Rb2CuZnAlTe4 in I222 by r2SCAN+rVV10 -> atomic volume 31 A^3/atom